crystal, symmetry, method, volume [Å³/atom]
ZnCd2MgSe4, No. 160, DFT-HSE06, 26.9